Calculated properties

- LuNiSn (Pnma), (101) surface: RPBE RPBE adsorption energy of C 2.20 eV
- Mn₃Ga₄ (112̄) surface (C2/m): RPBE RPBE adsorption energy of C 2.72 eV
- DyPdIn (P-62m), (11-21) surface: RPBE RPBE adsorption energy of C 3.03 eV
- Pd₂GaGe (100) surface (P2₁): RPBE RPBE adsorption energy of C 3.86 eV, ΔE_ads(CH₃) at the RPBE level 0.90 eV, difference in adsorption energy (C minus CH₃) calculated with the RPBE functional 2.96 eV
- LaNiGe₂ (131) surface (Cmcm): RPBE RPBE adsorption energy of C 3.01 eV
- SmPd₂Pb (110) surface (Fm3̄m): RPBE RPBE adsorption energy of C 3.05 eV, ΔE_ads(CH₃) at the RPBE level 0.95 eV, difference in adsorption energy (C minus CH₃) calculated with the RPBE functional 2.10 eV
- Co₂Ni₅Ga₄Sb₄ (011̄11) surface (R3̄m): RPBE RPBE adsorption energy of C 2.82 eV
- Sr₂Ga (100) surface (Pnma): RPBE RPBE adsorption energy of C 2.38 eV